Calculated properties

- tetragonal (P42/nmc) Hf0.5Zr0.5O2:Er with Er at a cation-site fraction of 18.8% and compensating V_O at an O-site fraction of 4.69%, stress-free, one quasi-random Hf13Zr13Er6O61 cell: DFT-PBEsol (remark: not checked against measurements; the tetragonal cell is distorted, and is tetragonal only on average; nearer to cubic than to tetragonal) smallest of the three pseudocubic lattice parameters 5.112 angstrom, middle pseudocubic lattice parameter 5.121 angstrom, longest edge of the pseudocubic cell 5.122 angstrom
- cubic HfN [Fm-3m, No. 225], Zn diffusion via vacancies, on N's site, paired with a vacancy of N: PBEsol on r2SCAN geometries (remark: the same calculation in r2SCAN missed its lab check) extrinsic diffusion activation energy (fixed vacancy concentration) 3.27 eV
- amorphous multicomponent oxide with In, Ga and Zn cations in a mole ratio of 1:4:1, O atom (neighbours Ga at 1.86 Å (which has 3 O), Ga at 1.87 Å (4 O), In at 2.33 Å (5 O), In at 2.47 Å (6 O); 2.11 Å from the defect) at an O vacancy holding one H (charge +1; as H on metal; the missing O was bonded to 1 In and 2 Ga; nearest metals Ga at 1.7 Å, Ga at 1.9 Å, In at 2.2 Å, Ga at 3.4 Å and In at 3.4 Å): r2SCAN ΔSCF (remark: not checked against measurements; a learned potential made the glass; without the cell's charged background, about 0.2 eV higher per unit of positive charge) O 1s binding energy relative to the average for oxygen in the defect-free film 0.70 eV
- hydroxylated β-Ga2O3(010), with 5.8 terminal OH and 5.8 bridging OH per nm², reaction O-H* + O-GaMe2* → (O)2GaMe* + CH4 (later ligand exchange; following O-H* + GaMe3 → O-GaMe2* + CH4; the grafted Ga is bonded to one O and one OH of the surface), 1.37 nm² cell: r2SCAN+rVV10 ZPE correction to E_a -0.14 eV, change in zero-point energy on reaction to the separated products -0.09 eV
- first intermediate in the aqueous cleavage of the Si-F bond of Si(OH)3-F by water (helped by NH3), 3 further explicit waters, etchant at 1 mol/L, associative path; at this point: adduct: B3LYP-D4/C-PCM d(Si–F) for the bond to the leaving group 1.719 angstrom
- amorphous multicomponent oxide with In, Ga and Zn cations in a mole ratio of 3:1:1, O atom (bonded to 3 In and 1 Ga; 2.51 Å from the defect) at interstitial H (charge -1; as H on metal; nearest metals Ga at 1.6 Å, Ga at 2.1 Å, Ga at 3.1 Å, In at 3.2 Å and In at 3.2 Å): DFT-r2SCAN (remark: such values missed their lab check; a learned potential made the glass; usually not the lowest form at this charge; the sign means little, as η is near 1) ¹⁷O quadrupole coupling constant (C_Q) 1.55 MHz, EFG asymmetry parameter η 0.99
- Pca2₁ Hf0.5Zr0.5O2 with 6.25% Ge on the cation sites, (001) film at -1% biaxial strain, one quasi-random Hf15Zr15Ge2O64 cell: r2SCAN+rVV10 (remark: not checked against measurements) computed energy band gap (counting any defect levels) 4.36 eV
- Nb-substituted 2H-MoTe2 (P63/mmc, 12.5% of the Mo sublattice, 1.6×10²¹ dopants/cm³), bulk layered crystal, periodic array of neutral dopants, at the undoped r2SCAN+rVV10 lattice, no spin-orbit coupling: TASK on r2SCAN+rVV10 geometries (remark: the same calculation in HSE06 missed its lab check; the band is ill-defined at some k-points; the mass is rough, as the band is strongly mixed; the sampled k-points may miss some valleys) hole optical mass 1.39 mₑ, bare free-carrier plasmon energy 1.27 eV